formula; space group; system; theory; remark; result
cubic Li2InPb; Fm-3m; +1% biaxial strain in the (001) plane; r2SCAN meta-GGA; -; "strain-induced change in total energy 0.539 meV atom⁻¹; mean in-plane normal stress in the tension-positive convention 0.432 GPa"
Ge4SSe2Te; Pmmm; -; PET-OMat-S (machine-learned potential); without LO-TO splitting; top zone-centre optical mode 168 cm-1